compound, space group, system, method, remark, result
zinc blende CdSe, -, -, LDA, doubtful: it includes the strain energy of another functional's geometry, energy per atom referenced to the NiAs-type structure -112.1 meV atom⁻¹
LaNiAs, P6_3/mmc, -, PBEsol+DMFT, -, largest screened d-shell local moment in the paramagnetic phase 0.042 Bohr magnetons; max. d-shell μ_inst 0.986 Bohr magnetons; m*/m_band 1.136
L21 MnIr2Ga, -, -, MS-PBEl, -, net spin moment 1.01 μB per atom
BaSr3SeTe3, Amm2, +1% biaxial strain in the (010) plane, TPSSh, -, calculated energy gap 2.37 eV